Computed values

Ca4ZnCdSi2 (P4/mmm) was studied in MS-PBEl (remark: doubtful: it includes the strain energy of another functional's geometry), where its Ca2ZnSi–Ca2CdSi mixing energy (Fm-3m endmembers as reference) equals 0.486 meV/atom.